DFT results

HSE06-D3(BJ)//r2SCAN+rVV10 run on (0001) surface of fluorinated α-Al2O3, 10.2 F atoms/nm², reaction Al* + 3 F* + 2 HI(g) → Al vacancy + AlFI2(g) + 2 HF(g) at a top Al atom (originally bonded to 3 F and 3 O), 1.37 nm² supercell with the surface rebuilt (remark: r2SCAN+rVV10 missed its lab check on which materials etch; the starting site has a lower form; the surface has many rebuilt forms, and lower ones may exist) finished: overall energy of reaction per atom etched = 4.94 eV